DFT results

According to DFT (r2SCAN), Ru_Al at the Σ3 (111)[1-10] STGB in CsCl-type RuAl (substituting on the most open Al site, one antisite atom per 0.62 nm²) (remark: not checked against measurements) has a bulk-to-segregation-site energy difference for the solute, substitutional in bulk RuAl as reference (negative = exothermic segregation) of -0.34 eV.